Within HSE12s, NiCaO₃ (No. 221) is found to have a volume of 10.4 Å³/atom.